Calculated properties

crystal	space group	system	theory	remark	result
beta-SiC	-	Mo_Si, 3C polytype, charge 0, spin 1, about Td symmetry, nucleus: Mo with 4 C at 2.03 Å, part of the defect and with the most spin	r²SCAN on HSE06 geometries	transition-metal guests' couplings missed their lab check; the orbital term is left out, and may be large	isotropic hyperfine coupling constant a_iso of ⁹⁵Mo 49.8 MHz; anisotropic ⁹⁵Mo hyperfine constant b (A∥ = a + 2b) 0.00 MHz
breaking of the Si-O bond in a cluster model of SiGe, SiH2(GeH3)-OH, on reaction with HF in the aqueous phase	-	microsolvated by 3 extra waters, 1 mol/L etchant, associative route	ωB97M-V/SMD//B3LYP-D4	this method missed its lab check; no saddle was found, so a constrained structure stands in for it	Gibbs energy ΔG of the Si–O bond-breaking transition state TS3 at 25 °C referenced to infinitely separated reactants 15.6 kJ mol⁻¹
vitreous ZnSnO3	-	reaction Zn-O + H2O → Zn-OH + H-O of one molecule with one Zn-O bond, at one 2 Å bond chosen for a low-energy saddle point, where the Zn under attack has 4 O neighbours and the leaving O has 2 Zn and 1 Sn, its other bonds lying at 97° and 125° to this one	transition-state theory on r²SCAN+rVV10	not checked against measurements; a learned potential made the glass; other bonds change too; may be several orders of magnitude too high; the search is unsure in glasses with a metal; includes a lasting rearrangement of the glass; no tunnelling or back reaction	decadic logarithm of the rate in s⁻¹, normalised per bond, with the dissolved molecules in equilibrium with 1 bar of gas at 25 °C 1.7
an S vacancy with added F near the interface of amorphous SiO2 on monolayer MoS2	-	1.5 Å into the monolayer MoS2 from interface 1	TASK	one site in one model; one charge is only metastable; the same calculation in HSE06 missed its lab check	(0/-1) charge transition level above the VBM of monolayer MoS2 1.78 eV
cubic ZrC	#225	palladium diffusion by exchange with a vacancy, substitutional on the C site, paired with a C vacancy, chemical potentials limited by the elemental phases or spontaneous vacancy formation, competing compounds neglected	PBEsol on r²SCAN geometries	the same calculation in r2SCAN missed its lab check; diffusion in real samples may be far faster	activation energy of diffusion with equilibrium vacancies, Zr-rich 2.86 eV; activation energy of diffusion with equilibrium vacancies, C-rich 3.83 eV
beta-Ga2O3	#12	(Cl_O + Be_Ga) complex, charge +1, spin 1/2, on the Ga site with 4 O at a mean 1.84 Å and the O site with 3 Ga at a mean 1.91 Å, about C1 symmetry, nucleus: Ga with 6 O at 1.91 to 2.10 Å, 2.1 Å from the atom with the most spin	DFT-HSE06	the isotropic part lacks core polarization	Fermi contact term for ⁶⁹Ga -33.0 MHz; axial hyperfine coupling constant b of ⁶⁹Ga (with A∥ = a + 2b) -0.40 MHz
gas-phase ligand exchange MoHCp(CO)3 + AlCl3 → MoCpCl(CO)3 + AlHCl2	-	-	r²SCAN-D4//ωB97X-D3(BJ)	not checked against measurements	enthalpy change from reactants to products at 298 K 116.7 kJ mol⁻¹
one Re atom on free-standing monolayer 1H-WSe2 with one Se vacancy in the upper face	-	where it lands from below	r²SCAN+rVV10	this method missed its lab check	Δz from the sheet mid-plane (positive upward) -1.48 angstrom
CaTiO3 perovskite (2 Nd_Ca + 1 Ca vacancy per 8 f.u.)	-	lowest-energy ordering among those sampled, stress-free, SG Pmm2, pseudocubic lattice parameters ordered a ≤ b ≤ c	DFT-PBEsol	not checked against measurements; the perovskite cell's tilts and polarity may come from its cation order	average cation–anion–cation bond angle between linked octahedra 154.7 degrees
alpha-Al2O3	R-3c	C on O's site next to Ca on Al's site, charge 0, spin 1/2, about C1 symmetry, nucleus: Al with 5 O at 1.85 to 1.99 Å and 1 C at 2.14 Å, 2.14 Å from the atom with the most spin	DFT-HSE06	this charge is never the stable one	²⁷Al quadrupolar coupling constant -3.08 MHz; quadrupolar asymmetry parameter η_Q 0.61; Voronoi spin population of the atom 0.047 electrons; s-orbital spin population in the atom's PAW sphere 0.007 electrons; atomic p spin population ρ_p (PAW sphere) 0.015 electrons; d-projected spin magnetization within the atom's PAW sphere 0.008 electrons
Ru(0001), with a full layer of H in fcc hollows	-	C atom (in C8H25N4Ti, which has no bond to the surface; bonded to 3 H and N; one of 8 alike) of reacted Ti(NMe2)4 (turned into C8H25N4Ti (with H from the slab, with no bond to the surface)), coverage 0.99 per nm²	RPBE ΔSCF on r²SCAN+rVV10 geometries	not checked against measurements; other products may be lower; the hole is probably overscreened in this small cell; a charge-transfer final state, so the main line may lie higher	core-level C 1s binding-energy shift (relative to C bonded to 3 H and N in gaseous Ti(NMe2)4, a mean over 8 such atoms, after adding the adsorbate-free surface's work function) 0.87 eV
solid Ga2(tmeda)(Me)6	-	P21/c phase, molecular solid, 2 formula units in each primitive cell	r²SCAN+rVV10//rev-vdW-DF2	the same calculation in rev-vdW-DF2 missed its lab check on differences between like compounds; melting and decomposition are ignored; a very soft mode may overstate the entropy and pressure	log10 VP (Pa, 50 °C) -1.3; log10 VP (Pa, 100 °C) 1.3
BH adlayer on the Rh(100) surface	-	1.16 nm² surface supercell	rev-vdW-DF2	-	average formation energy per adsorbate with respect to BH3 and H2 gases, 0.9 adsorbates/nm² -2.48 eV; average formation energy per adsorbate with respect to BH3 and H2 gases, 2.6 adsorbates/nm² -2.44 eV; average formation energy per adsorbate with respect to BH3 and H2 gases, 5.2 adsorbates/nm² -2.39 eV; average formation energy per adsorbate with respect to BH3 and H2 gases, 7.7 adsorbates/nm² -2.32 eV; average formation energy per adsorbate with respect to BH3 and H2 gases, 10.3 adsorbates/nm² -2.23 eV; average formation energy per adsorbate with respect to BH3 and H2 gases, 13.8 adsorbates/nm² -2.13 eV
monoclinic HfO2	-	(N_i + Si_Hf) complex, charge +2, spin 1/2, about C1 symmetry, nucleus: O with 3 Hf at 2.05 to 2.13 Å, 2.51 Å from the atom with the most spin	PBEsol on HSE06 geometries	-	isotropic ¹⁷O hyperfine constant A_iso -4.89 MHz; anisotropic ¹⁷O hyperfine coupling constant b (A∥ = a + 2b) -2.25 MHz; Voronoi spin population of the atom 0.015 electrons
O-site vacancy in the amorphous phase of In2O3	-	simulation cell of 180 atoms, sample ID 2	DFT-r2SCAN	a learned potential made the glass; not checked against measurements; corrected for the glass's own relaxation	long-range diffusion barrier relative to the most stable site, q = +2 1.35 eV
bare Ta(110)	-	C atom (in C4F2; bonded to 2 C, and to 3 Ta of the surface) of reacted hexafluorobutadiene (split into 4 × F (on Ta) and C4F2 (on Ta)), coverage 0.81 per nm²	RPBE ΔSCF on r²SCAN+rVV10 geometries	not checked against measurements; other products may be lower	core-level C 1s binding-energy shift (relative to C bonded to 2 C and F in gaseous C4F6, after adding the adsorbate-free surface's work function) -5.38 eV